DFT results

Q: What does r²SCAN give for Zn4N2BrCl (I-42m)?
A: The bulk modulus B is 83 GPa.

Q: What does r²SCAN+rVV10 give for AuO2 (P42/mnm)?
A: The bulk modulus B is 198 GPa.

Task: estimate the r²SCAN+U result for W8Sn8O33 (P1).
Answer: bulk modulus B 71 GPa

Task: estimate the r²SCAN+rVV10 result for Bi6CuZr6S19Cl5 (Pmn21).
Answer: bulk modulus B 26 GPa

Q: What does r²SCAN give for VHfO3 (R-3)?
A: The bulk modulus B is 172 GPa.

Task: estimate the r²SCAN result for Ti9Ta3Sn6C8 (Pm).
Answer: bulk modulus B 156 GPa

Q: What does r²SCAN give for Al8La3Sr (R3m)?
A: The bulk modulus B is 65 GPa.

Q: What does r²SCAN+rVV10 give for MgPS3F (R-3)?
A: The bulk modulus B is 26 GPa.

Q: What does r²SCAN give for AlCoYLaO6 (P21)?
A: The bulk modulus B is 201 GPa.

Task: estimate the r²SCAN result for Ir5ULa12O36 (P-1).
Answer: bulk modulus B 73 GPa

Q: What does r²SCAN+rVV10 give for Sr5O4 (C2/m)?
A: The bulk modulus B is 68 GPa.

Task: estimate the r²SCAN result for Nb2Si (P6222).
Answer: bulk modulus B 202 GPa

Task: estimate the r²SCAN result for PtW6Ta (P4/nmm).
Answer: bulk modulus B 297 GPa

Q: What does r²SCAN give for Li14Zn12N13 (R3)?
A: The bulk modulus B is 123 GPa.

Q: What does r²SCAN give for PdW2Ta (P4/nmm)?
A: The bulk modulus B is 264 GPa.

Q: What does r²SCAN give for V5Mn4Fe (R-3m)?
A: The bulk modulus B is 93 GPa.